Relaxed structures from a DFT study of Ag on Zn's site next to Sn on Zn's site in ZnO (P63mc)

They can include metastable forms and reference structures, such as a clean host or a free molecule. Learned potentials proposed many of the starting structures, and made any amorphous part.

A periodic cell (AgO150SnZn148, charge +2, net moment 1 μB), relaxed in HSE06:
300
Lattice="16.2469 0 0 -8.1234 14.0702 0 0 0 15.663" pbc="T T T"
Zn 6.53 1.893 -0.001
Zn -1.646 4.721 0
Zn 1.621 4.721 0.007
Zn 4.896 4.721 0.003
Zn 6.492 7.488 0
Zn -1.615 10.313 0.001
Zn 4.857 10.313 0.002
Zn 0.036 13.136 -0.002
Zn -0.1 1.986 0.083
Zn 3.359 1.997 0.087
Zn -4.858 10.206 0.065
Zn 8.095 10.229 0.06
Zn -3.111 13.174 0.075
Zn 6.424 13.153 0.051
O -6.458 13.169 1.838
O -0.011 1.891 2.037
O 3.274 1.896 2.04
O 6.508 1.881 1.979
O 9.753 1.877 1.972
O 13 1.88 1.975
O -1.628 4.697 1.981
O 1.624 4.695 1.987
O 4.88 4.695 1.982
O 8.127 4.691 1.97
O 11.374 4.691 1.972
O -3.254 7.511 1.977
O -0.006 7.509 1.977
O 3.247 7.507 1.975
O 6.501 7.506 1.979
O 9.75 7.505 1.972
O -4.88 10.316 2.021
O -1.63 10.324 1.981
O 1.621 10.322 1.973
O 4.876 10.321 1.981
O 8.131 10.306 2.029
O -3.229 13.148 2.029
O 0.006 13.136 1.979
O 3.255 13.134 1.974
O 6.496 13.148 2.025
Zn 8.135 0.942 2.609
Zn 11.372 0.94 2.604
Zn 1.633 0.993 2.631
Zn 14.599 0.954 2.648
Zn -0.006 3.791 2.638
Zn 3.255 3.795 2.64
Zn 6.507 3.76 2.609
Zn 9.751 3.752 2.6
Zn 12.994 3.757 2.607
Zn -1.628 6.574 2.611
Zn 1.62 6.58 2.608
Zn 4.87 6.574 2.606
Zn 8.124 6.56 2.601
Zn 11.375 6.561 2.604
Zn -3.232 9.37 2.628
Zn 0.002 9.382 2.606
Zn 3.241 9.381 2.6
Zn 6.481 9.369 2.624
Zn 9.749 9.353 2.646
Zn -4.835 12.187 2.626
Zn -1.592 12.186 2.635
Zn 1.631 12.194 2.606
Zn 4.86 12.19 2.622
Zn 8.116 12.19 2.591
Zn 4.907 0.959 2.655
O 1.628 0.927 4.603
O 4.881 0.943 4.625
O 8.125 0.938 4.59
O 11.375 0.939 4.586
O 14.62 0.944 4.62
O 0 3.761 4.611
O 3.245 3.76 4.613
O 6.499 3.752 4.59
O 9.749 3.751 4.583
O 12.998 3.752 4.589
O -1.629 6.569 4.592
O 1.619 6.57 4.589
O 4.868 6.565 4.586
O 8.125 6.562 4.582
O 11.375 6.565 4.586
O -3.246 9.382 4.603
O -0.004 9.382 4.588
O 3.241 9.379 4.581
O 6.493 9.379 4.601
O 9.752 9.373 4.617
O -4.885 12.208 4.598
O -1.622 12.192 4.609
O 1.625 12.195 4.587
O 4.873 12.193 4.598
O 8.149 12.207 4.579
Zn -0.004 1.889 5.218
Zn 3.258 1.889 5.224
Zn 6.516 1.885 5.23
Zn 9.751 1.878 5.213
Zn 12.985 1.884 5.225
Zn -1.634 4.697 5.224
Zn 1.622 4.706 5.233
Zn 4.882 4.695 5.222
Zn 8.128 4.687 5.212
Zn 11.371 4.688 5.212
Zn -3.253 7.5 5.221
Zn -0.004 7.507 5.216
Zn 3.245 7.505 5.211
Zn 6.498 7.491 5.204
Zn 9.748 7.484 5.218
Zn -4.868 10.314 5.213
Zn -1.618 10.314 5.23
Zn 1.62 10.319 5.212
Zn 4.857 10.313 5.207
Zn 8.12 10.313 5.196
Zn -3.236 13.136 5.223
Zn 0.009 13.137 5.222
Zn 3.244 13.137 5.214
Zn 6.495 13.132 5.2
Zn -6.495 13.137 5.263
O -0.005 1.884 7.207
O 3.256 1.882 7.212
O 6.504 1.876 7.211
O 9.75 1.874 7.198
O 12.993 1.876 7.207
O -1.632 4.692 7.207
O 1.62 4.691 7.214
O 4.876 4.685 7.203
O 8.125 4.682 7.196
O 11.372 4.684 7.197
O -3.256 7.503 7.205
O -0.006 7.505 7.2
O 3.242 7.501 7.195
O 6.494 7.48 7.185
O 9.746 7.487 7.2
O -4.871 10.313 7.201
O -1.631 10.319 7.213
O 1.616 10.318 7.196
O 4.856 10.314 7.187
O 8.116 10.296 7.19
O -3.241 13.136 7.211
O 0.001 13.135 7.205
O 3.241 13.135 7.197
O 6.486 13.132 7.193
O -6.499 13.133 7.284
Zn 4.886 0.946 7.828
Zn 8.131 0.94 7.828
Zn 11.367 0.937 7.826
Zn 14.613 0.943 7.811
Zn 1.624 0.994 7.8
Zn 9.748 3.748 7.821
Zn -0.009 3.768 7.83
Zn 3.251 3.768 7.828
Zn 6.503 3.754 7.826
Zn 12.992 3.752 7.827
Zn -1.627 6.569 7.824
Zn 1.618 6.573 7.826
Zn 4.863 6.562 7.817
Zn 8.117 6.553 7.819
Zn 11.373 6.553 7.823
Zn -3.244 9.369 7.831
Zn -0.002 9.378 7.825
Zn 3.234 9.374 7.819
Zn 6.466 9.351 7.776
Zn 9.754 9.357 7.793
Zn -4.826 12.168 7.799
Zn -1.609 12.192 7.829
Zn 1.623 12.19 7.821
Zn 4.851 12.184 7.803
Zn 8.075 12.159 7.761
O 1.622 0.948 9.838
O 4.872 0.938 9.82
O 8.125 0.937 9.814
O 11.379 0.93 9.814
O 14.631 0.933 9.805
O 6.497 3.748 9.812
O 9.749 3.746 9.807
O 12.999 3.743 9.814
O -0.005 3.751 9.82
O 3.24 3.752 9.815
O -1.632 6.568 9.81
O 1.611 6.565 9.811
O 4.853 6.555 9.8
O 8.116 6.56 9.806
O 11.372 6.556 9.81
O 6.448 9.343 9.759
O -3.261 9.384 9.823
O -0.013 9.38 9.811
O 3.228 9.372 9.804
O 9.76 9.362 9.786
O -4.866 12.189 9.837
O -1.626 12.195 9.818
O 1.623 12.19 9.807
O 4.862 12.176 9.792
O 8.1 12.154 9.798
Zn -6.516 13.124 9.995
Zn 8.088 10.223 10.313
Zn -0.022 1.894 10.441
Zn 3.272 1.896 10.439
Zn 6.51 1.879 10.436
Zn 9.753 1.873 10.431
Zn 12.995 1.872 10.432
Zn -1.635 4.697 10.428
Zn 1.619 4.698 10.434
Zn 4.875 4.688 10.425
Zn 8.126 4.681 10.428
Zn 11.371 4.679 10.43
Zn -3.256 7.497 10.428
Zn -0.009 7.506 10.431
Zn 3.237 7.499 10.428
Zn 6.479 7.476 10.421
Zn 9.745 7.478 10.42
Zn -4.884 10.293 10.437
Zn -1.628 10.317 10.434
Zn 1.612 10.315 10.428
Zn 4.851 10.3 10.417
Zn -3.223 13.146 10.439
Zn 0.009 13.133 10.428
Zn 3.242 13.125 10.427
Zn 6.459 13.131 10.379
O 8.032 10.085 12.299
O -0.001 1.894 12.441
O 3.287 1.922 12.433
O 6.509 1.874 12.426
O 9.763 1.869 12.418
O 13.021 1.858 12.424
O -1.64 4.7 12.416
O 1.618 4.694 12.425
O 4.886 4.688 12.412
O 8.132 4.677 12.415
O 11.378 4.677 12.417
O -3.268 7.512 12.417
O -0.016 7.509 12.417
O 3.235 7.5 12.416
O 6.476 7.452 12.406
O 9.747 7.482 12.413
O -4.918 10.342 12.443
O -1.648 10.325 12.424
O 1.607 10.319 12.415
O 4.85 10.304 12.409
O -3.218 13.148 12.436
O 0.018 13.137 12.416
O 3.266 13.124 12.415
O 6.472 13.131 12.372
Ag 8.286 12.056 12.776
Zn 8.14 0.94 13.041
Zn 11.38 0.93 13.038
Zn 9.753 3.743 13.04
Zn 12.996 3.742 13.041
Zn -0.022 3.8 13.048
Zn 3.263 3.811 13.05
Zn 6.507 3.754 13.04
Zn 8.111 6.546 13.034
Zn 11.374 6.544 13.041
Zn -1.638 6.577 13.037
Zn 1.607 6.579 13.042
Zn 4.847 6.552 13.042
Zn 9.734 9.323 13.048
Zn -3.254 9.37 13.042
Zn -0.013 9.381 13.041
Zn 3.217 9.372 13.039
Zn -1.577 12.193 13.046
Zn 1.637 12.191 13.037
Zn 4.864 12.165 13.043
Zn 14.63 0.931 13.059
Zn 4.897 0.959 13.064
Zn 1.653 1.167 13.094
Zn 6.399 9.295 13.056
Zn -4.73 12.159 13.082
O -6.35 13.299 13.303
O 8.128 0.936 15.029
O 11.382 0.933 15.025
O 14.643 0.933 15.044
O -0.009 3.789 15.034
O 3.256 3.796 15.036
O 6.497 3.756 15.028
O 9.751 3.75 15.026
O 13.002 3.75 15.028
O -1.629 6.579 15.022
O 1.618 6.58 15.027
O 4.867 6.579 15.026
O 8.119 6.568 15.022
O 11.371 6.568 15.026
O -3.247 9.378 15.027
O -0.004 9.385 15.025
O 3.245 9.384 15.024
O 6.487 9.373 15.031
O 9.739 9.391 15.028
O -1.596 12.192 15.032
O 1.637 12.191 15.022
O 4.879 12.189 15.025
O 4.866 0.942 15.057
O 1.63 1.095 15.2
O -4.779 12.156 15.169
O 8.113 12.177 15.286
Sn -6.465 13.189 15.444
Zn 9.757 1.877 15.652
Zn 12.984 1.883 15.657
Zn 8.13 4.688 15.65
Zn 11.372 4.687 15.653
Zn -3.248 7.493 15.659
Zn -0.005 7.513 15.656
Zn 3.241 7.512 15.655
Zn 9.743 7.48 15.656
Zn 1.621 10.318 15.654
Zn 3.246 13.132 15.655

A periodic cell (AgO150SnZn148, charge +1), relaxed in HSE06:
300
Lattice="16.2469 0 0 -8.1234 14.0702 0 0 0 15.663" pbc="T T T"
Zn -1.638 4.713 0.004
Zn 1.626 4.714 0.007
Zn 4.891 4.713 0.003
Zn -3.236 7.482 0.004
Zn 8.109 10.226 0.028
Zn -1.604 10.308 0.007
Zn 0.028 13.136 0.003
Zn 6.411 13.166 0.028
Zn -0.092 1.972 0.071
Zn 3.339 1.975 0.072
Zn -4.838 10.191 0.071
Zn -3.119 13.162 0.072
O -6.446 13.163 1.807
O -0.01 1.889 2.031
O 3.273 1.892 2.031
O 6.503 1.879 1.981
O 9.746 1.877 1.97
O 12.991 1.884 1.976
O -1.624 4.694 1.986
O 1.627 4.692 1.989
O 4.877 4.692 1.985
O 8.123 4.688 1.97
O 11.371 4.689 1.979
O -3.246 7.503 1.986
O 0 7.505 1.983
O 3.25 7.504 1.976
O 6.5 7.5 1.972
O 9.752 7.495 1.976
O -4.868 10.304 2.031
O -1.622 10.32 1.989
O 1.625 10.319 1.976
O 4.876 10.32 1.972
O 8.135 10.295 2.014
O -3.224 13.145 2.031
O 0.003 13.135 1.985
O 3.246 13.136 1.972
O 6.484 13.154 2.014
Zn 8.119 12.192 2.537
Zn 8.13 0.941 2.609
Zn 11.366 0.941 2.598
Zn 1.633 0.97 2.606
Zn 14.597 0.954 2.635
Zn -0.001 3.781 2.635
Zn 3.254 3.783 2.639
Zn 6.505 3.757 2.609
Zn 9.746 3.751 2.601
Zn 12.993 3.759 2.608
Zn -1.62 6.569 2.617
Zn 1.627 6.575 2.611
Zn 4.874 6.571 2.604
Zn 8.122 6.559 2.598
Zn 11.376 6.56 2.608
Zn -3.225 9.365 2.635
Zn 0.009 9.378 2.61
Zn 3.249 9.38 2.597
Zn 6.487 9.37 2.607
Zn 9.75 9.351 2.635
Zn -4.843 12.186 2.606
Zn -1.595 12.184 2.639
Zn 1.629 12.192 2.604
Zn 4.858 12.19 2.607
Zn 4.901 0.954 2.653
O 8.146 12.208 4.538
O 1.628 0.923 4.583
O 4.877 0.94 4.625
O 8.122 0.938 4.592
O 11.368 0.941 4.58
O 14.619 0.948 4.609
O 0.002 3.76 4.609
O 3.246 3.755 4.614
O 6.498 3.751 4.592
O 9.746 3.751 4.585
O 12.997 3.756 4.589
O -1.624 6.567 4.598
O 1.624 6.567 4.592
O 4.871 6.564 4.586
O 8.123 6.562 4.58
O 11.376 6.565 4.589
O -3.242 9.379 4.609
O 0 9.379 4.592
O 3.243 9.377 4.579
O 6.494 9.377 4.586
O 9.754 9.373 4.609
O -4.886 12.205 4.583
O -1.624 12.191 4.614
O 1.621 12.193 4.586
O 4.868 12.192 4.586
Zn 0.001 1.882 5.208
Zn 3.249 1.88 5.224
Zn 6.51 1.883 5.231
Zn 9.748 1.878 5.216
Zn 12.982 1.883 5.215
Zn -1.631 4.693 5.225
Zn 1.624 4.702 5.234
Zn 4.88 4.694 5.223
Zn 8.125 4.689 5.216
Zn 11.369 4.688 5.214
Zn -3.251 7.497 5.225
Zn 0.001 7.505 5.221
Zn 3.25 7.506 5.214
Zn 6.5 7.497 5.205
Zn 9.746 7.488 5.215
Zn -4.869 10.317 5.208
Zn -1.615 10.313 5.234
Zn 1.626 10.318 5.214
Zn 4.864 10.313 5.2
Zn 8.12 10.321 5.176
Zn -6.503 13.13 5.243
Zn -3.246 13.13 5.224
Zn 0.006 13.136 5.223
Zn 3.243 13.137 5.205
Zn 6.499 13.128 5.176
O 0.003 1.882 7.195
O 3.246 1.875 7.213
O 6.498 1.876 7.212
O 9.744 1.877 7.198
O 12.984 1.881 7.194
O -1.629 4.69 7.207
O 1.622 4.691 7.214
O 4.874 4.686 7.205
O 8.121 4.686 7.198
O 11.368 4.688 7.196
O -3.252 7.501 7.207
O -0.002 7.504 7.204
O 3.247 7.502 7.197
O 6.497 7.488 7.185
O 9.745 7.491 7.194
O -4.868 10.318 7.195
O -1.626 10.316 7.214
O 1.621 10.317 7.197
O 4.862 10.312 7.177
O 8.117 10.304 7.166
O -3.252 13.131 7.213
O -0.004 13.135 7.205
O 3.234 13.139 7.185
O 6.483 13.134 7.166
O -6.506 13.128 7.254
Zn 4.879 0.941 7.829
Zn 8.126 0.94 7.831
Zn 11.366 0.938 7.826
Zn 14.61 0.945 7.79
Zn 1.618 0.971 7.812
Zn -0.007 3.76 7.83
Zn 3.25 3.761 7.829
Zn 6.501 3.754 7.831
Zn 9.746 3.751 7.825
Zn 12.99 3.753 7.826
Zn -1.625 6.566 7.827
Zn 1.624 6.571 7.829
Zn 4.871 6.566 7.821
Zn 8.12 6.561 7.826
Zn 11.369 6.559 7.826
Zn -3.246 9.371 7.83
Zn 0.004 9.378 7.829
Zn 3.244 9.378 7.822
Zn 6.481 9.364 7.788
Zn 9.747 9.367 7.79
Zn -4.849 12.172 7.812
Zn -1.617 12.191 7.829
Zn 1.622 12.192 7.821
Zn 4.851 12.187 7.788
Zn 8.069 12.163 7.767
O 1.615 0.929 9.846
O 4.867 0.934 9.819
O 8.118 0.938 9.815
O 11.37 0.936 9.809
O 14.62 0.963 9.768
O 3.242 3.746 9.815
O 6.495 3.748 9.815
O -0.001 3.751 9.818
O 9.744 3.75 9.808
O 12.995 3.756 9.807
O -1.624 6.567 9.811
O 1.621 6.564 9.813
O 4.863 6.558 9.803
O 8.12 6.566 9.809
O 11.374 6.562 9.807
O -3.251 9.38 9.818
O -0.004 9.379 9.813
O 3.238 9.374 9.805
O 6.464 9.357 9.763
O 9.768 9.367 9.768
O -4.887 12.191 9.846
O -1.634 12.191 9.815
O 1.612 12.189 9.803
O 4.837 12.176 9.763
O 8.069 12.163 9.779
Zn -6.551 13.103 10.08
Zn -0.034 1.887 10.44
Zn 3.262 1.886 10.44
Zn 6.501 1.878 10.441
Zn 9.748 1.876 10.434
Zn 12.99 1.879 10.435
Zn -1.634 4.693 10.43
Zn 1.622 4.695 10.436
Zn 4.874 4.691 10.43
Zn 8.123 4.69 10.434
Zn 11.368 4.688 10.432
Zn -3.252 7.495 10.43
Zn -0.001 7.504 10.433
Zn 3.247 7.503 10.431
Zn 6.488 7.497 10.432
Zn 9.747 7.497 10.435
Zn 8.107 10.244 10.387
Zn -4.882 10.284 10.44
Zn -1.622 10.314 10.436
Zn 1.622 10.318 10.431
Zn 4.867 10.314 10.419
Zn -3.235 13.139 10.44
Zn 0 13.132 10.43
Zn 3.237 13.127 10.432
Zn 6.426 13.156 10.387
O 8.138 9.988 12.307
O 6.221 13.31 12.308
O -0.003 1.896 12.437
O 3.269 1.906 12.431
O 6.491 1.872 12.429
O 9.739 1.878 12.419
O 12.965 1.929 12.417
O -1.629 4.7 12.418
O 1.623 4.694 12.426
O 4.876 4.683 12.415
O 8.12 4.681 12.419
O 11.366 4.687 12.416
O 9.777 7.45 12.417
O -3.243 7.496 12.418
O 0 7.505 12.419
O 3.242 7.502 12.418
O 6.472 7.451 12.412
O -4.859 10.306 12.437
O -1.623 10.315 12.425
O 1.618 10.313 12.418
O 4.867 10.314 12.41
O -3.214 13.135 12.431
O -0.006 13.138 12.415
O 3.19 13.136 12.412
Ag 8.014 12.131 12.794
Zn 8.126 0.939 13.04
Zn 11.371 0.937 13.026
Zn -0.012 3.789 13.049
Zn 3.257 3.789 13.049
Zn 6.501 3.754 13.04
Zn 9.746 3.751 13.038
Zn 12.987 3.779 13.049
Zn 11.39 6.545 13.049
Zn -1.618 6.571 13.043
Zn 1.622 6.575 13.045
Zn 4.856 6.554 13.043
Zn 8.121 6.565 13.026
Zn 6.471 9.336 13.031
Zn -3.223 9.352 13.049
Zn 0.006 9.374 13.045
Zn 3.245 9.378 13.036
Zn -1.589 12.183 13.049
Zn 1.605 12.185 13.043
Zn 4.822 12.193 13.031
Zn 4.879 0.941 13.06
Zn 14.582 0.989 13.054
Zn 1.634 1.093 13.063
Zn 9.772 9.32 13.054
Zn -4.736 12.125 13.063
O -6.302 13.246 13.3
O 8.12 0.934 15.031
O 11.371 0.938 15.022
O 14.626 0.955 15.048
O -0.004 3.786 15.037
O 3.255 3.784 15.037
O 6.493 3.751 15.031
O 9.747 3.752 15.028
O 13 3.763 15.038
O -1.615 6.572 15.029
O 1.626 6.574 15.031
O 4.867 6.57 15.03
O 8.122 6.565 15.022
O 11.383 6.564 15.038
O -3.222 9.36 15.037
O 0.007 9.378 15.031
O 3.25 9.381 15.024
O 6.49 9.369 15.027
O 9.765 9.376 15.048
O -1.594 12.184 15.037
O 1.625 12.187 15.03
O 4.86 12.192 15.027
O 4.862 0.932 15.055
O 1.621 1.075 15.186
O -4.758 12.123 15.186
O 8.095 12.178 15.342
Sn -6.459 13.156 15.386
Zn 9.748 1.878 15.647
Zn 8.125 4.69 15.647
Zn 6.495 7.491 15.649
Zn 4.87 10.316 15.648
Zn 3.236 13.136 15.649
Zn 6.518 1.887 15.661
Zn 12.972 1.891 15.656
Zn 11.366 4.687 15.66
Zn 0.006 7.508 15.661
Zn 3.249 7.512 15.655
Zn 9.748 7.475 15.656
Zn 1.631 10.315 15.655

A periodic cell (AgO150SnZn148, charge +2, net moment 1 μB), relaxed in DD-r2SCAN (23.1% exact exchange):
300
Lattice="16.1289 0 0 -8.0644 13.968 0 0 0 15.5288" pbc="T T T"
Zn 6.481 1.878 0
Zn -1.634 4.688 0.001
Zn 1.61 4.688 0.009
Zn 4.862 4.688 0.005
Zn 6.446 7.434 0.002
Zn -1.604 10.237 0.002
Zn 4.821 10.237 0.005
Zn 0.038 13.04 0
Zn -0.098 1.975 0.086
Zn 3.336 1.987 0.091
Zn -4.822 10.133 0.067
Zn 8.035 10.158 0.062
Zn -3.085 13.076 0.079
Zn 6.38 13.053 0.053
O -6.409 13.075 1.826
O -0.009 1.876 2.027
O 3.251 1.882 2.03
O 6.46 1.866 1.965
O 9.683 1.862 1.957
O 12.908 1.865 1.961
O -1.615 4.663 1.967
O 1.613 4.66 1.974
O 4.845 4.661 1.969
O 8.069 4.656 1.955
O 11.293 4.657 1.957
O -3.23 7.457 1.963
O -0.006 7.454 1.963
O 3.224 7.452 1.961
O 6.455 7.453 1.966
O 9.68 7.452 1.957
O -4.846 10.244 2.01
O -1.619 10.25 1.968
O 1.61 10.247 1.959
O 4.842 10.247 1.969
O 8.074 10.235 2.017
O 0.006 13.04 1.966
O 3.234 13.038 1.961
O -3.207 13.052 2.019
O 6.454 13.051 2.012
Zn 8.077 0.935 2.587
Zn 11.291 0.933 2.582
Zn 14.495 0.946 2.63
Zn 1.623 0.983 2.618
Zn 4.872 0.952 2.638
Zn 6.461 3.732 2.587
Zn 9.681 3.724 2.578
Zn 12.9 3.729 2.586
Zn -0.005 3.762 2.619
Zn 3.231 3.767 2.622
Zn -1.616 6.527 2.59
Zn 1.609 6.532 2.586
Zn 4.836 6.526 2.584
Zn 8.067 6.512 2.579
Zn 11.292 6.513 2.583
Zn -3.209 9.304 2.609
Zn 0.001 9.314 2.584
Zn 3.218 9.313 2.578
Zn 6.437 9.303 2.605
Zn 9.679 9.286 2.628
Zn -4.802 12.101 2.612
Zn -1.581 12.098 2.616
Zn 1.621 12.106 2.585
Zn 4.828 12.102 2.602
Zn 8.065 12.106 2.577
O 11.293 0.932 4.549
O 9.679 3.723 4.546
O 4.833 6.518 4.549
O 8.067 6.514 4.544
O 11.292 6.517 4.549
O 3.217 9.31 4.544
O 8.094 12.12 4.549
O 1.617 0.918 4.575
O 4.845 0.936 4.593
O 8.067 0.932 4.554
O 14.516 0.936 4.588
O 0.001 3.733 4.578
O 3.222 3.732 4.58
O 6.452 3.725 4.553
O 12.905 3.724 4.553
O -1.617 6.521 4.556
O 1.608 6.522 4.552
O -3.223 9.315 4.569
O -0.004 9.314 4.551
O 6.447 9.312 4.567
O 9.682 9.306 4.585
O -4.851 12.121 4.569
O -1.61 12.104 4.576
O 1.614 12.106 4.551
O 4.84 12.105 4.564
Zn -0.002 1.875 5.18
Zn 3.235 1.875 5.186
Zn 6.47 1.871 5.188
Zn 9.681 1.864 5.169
Zn 12.891 1.87 5.183
Zn -1.622 4.663 5.181
Zn 1.611 4.672 5.191
Zn 4.847 4.661 5.178
Zn 8.069 4.652 5.168
Zn 11.289 4.653 5.168
Zn -3.229 7.446 5.178
Zn 6.452 7.436 5.159
Zn 9.678 7.43 5.176
Zn -0.003 7.453 5.172
Zn 3.222 7.451 5.167
Zn -4.832 10.241 5.175
Zn -1.606 10.239 5.189
Zn 1.609 10.244 5.168
Zn 4.822 10.238 5.163
Zn 8.062 10.24 5.158
Zn -6.447 13.043 5.237
Zn -3.213 13.04 5.185
Zn 0.01 13.042 5.179
Zn 3.221 13.042 5.17
Zn 6.451 13.035 5.162
O 9.68 1.86 7.139
O 12.899 1.862 7.15
O 8.067 4.648 7.137
O 11.29 4.65 7.137
O -1.62 4.657 7.149
O 4.842 4.65 7.145
O -3.232 7.448 7.147
O 3.219 7.446 7.135
O 6.448 7.424 7.125
O 9.676 7.432 7.142
O -0.006 7.451 7.141
O -4.835 10.24 7.148
O 1.604 10.243 7.137
O 4.82 10.239 7.128
O 8.057 10.222 7.138
O 0.002 13.04 7.147
O 3.218 13.04 7.138
O 6.442 13.035 7.14
O -0.003 1.869 7.154
O 3.232 1.867 7.159
O 6.458 1.862 7.154
O 1.609 4.657 7.157
O -1.619 10.244 7.156
O -6.451 13.037 7.24
O -3.218 13.04 7.158
Zn 14.507 0.936 7.748
Zn 1.614 0.987 7.748
Zn 6.419 9.282 7.709
Zn 9.684 9.288 7.729
Zn -4.79 12.08 7.748
Zn 4.816 12.095 7.738
Zn 8.018 12.071 7.708
Zn 4.852 0.94 7.765
Zn 8.073 0.933 7.762
Zn 11.285 0.93 7.761
Zn -0.009 3.741 7.766
Zn 3.228 3.741 7.763
Zn 6.457 3.727 7.761
Zn 9.678 3.72 7.754
Zn 12.898 3.724 7.762
Zn -1.615 6.521 7.757
Zn 1.606 6.525 7.76
Zn 4.828 6.514 7.75
Zn 8.059 6.505 7.754
Zn 11.291 6.505 7.758
Zn -3.22 9.3 7.768
Zn -0.001 9.31 7.759
Zn 3.21 9.305 7.752
Zn -1.596 12.104 7.764
Zn 1.612 12.101 7.755
O 4.838 0.932 9.742
O 8.068 0.93 9.733
O 11.297 0.923 9.733
O 14.527 0.924 9.727
O -0.005 3.725 9.74
O 3.217 3.726 9.735
O 6.451 3.72 9.732
O 9.679 3.718 9.726
O 12.905 3.714 9.733
O -1.62 6.521 9.728
O 1.599 6.518 9.73
O 4.817 6.507 9.718
O 8.057 6.512 9.726
O 11.291 6.506 9.729
O -3.237 9.315 9.743
O -0.013 9.312 9.73
O 3.203 9.303 9.722
O 6.397 9.272 9.677
O 9.69 9.293 9.707
O -1.612 12.106 9.738
O 1.612 12.1 9.726
O 4.826 12.086 9.712
O 8.042 12.063 9.729
O 1.611 0.942 9.769
O -4.83 12.101 9.769
Zn -6.468 13.03 9.938
Zn 8.026 10.144 10.224
Zn 6.464 1.865 10.35
Zn 9.684 1.859 10.342
Zn 12.902 1.857 10.345
Zn 8.068 4.647 10.34
Zn 11.29 4.644 10.342
Zn -1.623 4.664 10.34
Zn 1.608 4.665 10.346
Zn 4.84 4.654 10.337
Zn -3.232 7.442 10.34
Zn 3.214 7.444 10.339
Zn 6.431 7.421 10.333
Zn 9.675 7.423 10.333
Zn -0.009 7.452 10.342
Zn -1.616 10.241 10.346
Zn 1.6 10.24 10.34
Zn 4.814 10.224 10.329
Zn 0.01 13.038 10.34
Zn 3.219 13.029 10.339
Zn 6.411 13.033 10.294
Zn -0.023 1.882 10.357
Zn 3.251 1.884 10.355
Zn -4.848 10.216 10.353
Zn -3.195 13.051 10.355
O 7.972 10.003 12.196
O 12.928 1.842 12.322
O -0.004 1.881 12.341
O 3.269 1.913 12.332
O 6.464 1.861 12.324
O 9.695 1.855 12.314
O 8.074 4.642 12.311
O 11.296 4.641 12.314
O -1.63 4.667 12.312
O 1.606 4.66 12.322
O 4.853 4.655 12.308
O 3.211 7.445 12.312
O 6.429 7.395 12.303
O 9.677 7.424 12.31
O -3.246 7.458 12.313
O -0.017 7.455 12.314
O -1.638 10.25 12.322
O 1.593 10.244 12.312
O 4.813 10.228 12.305
O -4.887 10.267 12.343
O 0.022 13.042 12.312
O 3.245 13.028 12.312
O 6.428 13.031 12.273
O -3.187 13.055 12.335
Ag 8.233 11.966 12.661
Zn 8.083 0.933 12.931
Zn 11.299 0.922 12.927
Zn 6.461 3.727 12.929
Zn 9.683 3.714 12.93
Zn 12.903 3.712 12.931
Zn -0.023 3.774 12.939
Zn 3.241 3.787 12.94
Zn -1.628 6.53 12.926
Zn 1.594 6.531 12.931
Zn 4.811 6.504 12.932
Zn 8.053 6.498 12.923
Zn 11.292 6.494 12.93
Zn 6.348 9.225 12.948
Zn -3.234 9.302 12.931
Zn -0.015 9.313 12.93
Zn 3.192 9.304 12.928
Zn 9.66 9.252 12.938
Zn -1.56 12.104 12.936
Zn 1.628 12.102 12.926
Zn 4.83 12.074 12.933
Zn 14.525 0.92 12.95
Zn 4.864 0.953 12.956
Zn 1.643 1.168 12.986
Zn -4.688 12.071 12.971
O -6.293 13.209 13.183
O 4.828 0.933 14.934
O 8.07 0.929 14.903
O 11.301 0.925 14.899
O 14.541 0.923 14.92
O 6.449 3.729 14.903
O 9.681 3.722 14.9
O 12.909 3.721 14.902
O -0.009 3.764 14.909
O 3.233 3.773 14.911
O -1.617 6.532 14.896
O 1.606 6.533 14.901
O 4.832 6.533 14.901
O 8.06 6.521 14.896
O 11.289 6.521 14.901
O -3.223 9.31 14.902
O -0.004 9.317 14.899
O 3.222 9.316 14.898
O 6.439 9.306 14.907
O 9.668 9.325 14.903
O -1.581 12.102 14.907
O 1.628 12.102 14.896
O 4.845 12.099 14.9
O -4.739 12.066 15.043
O 1.62 1.095 15.074
O 8.057 12.089 15.151
Sn -6.412 13.098 15.311
Zn 9.687 1.862 15.518
Zn 12.894 1.867 15.524
Zn 8.072 4.654 15.516
Zn 11.291 4.652 15.519
Zn -3.225 7.439 15.526
Zn 9.673 7.428 15.522
Zn -0.005 7.459 15.523
Zn 3.217 7.457 15.522
Zn 1.609 10.242 15.52
Zn 3.225 13.035 15.523
